Calculated properties

Al at the Σ5 (001) twist grain boundary in fcc Ir, substituting for Ir, 1.35 solute atoms per nm² | r2SCAN | minimum Al-Ir distance: 2.47 Å | Bader partial charge on the Al solute: 2.25 e | normal expansion relative to the clean grain boundary: -0.02 Å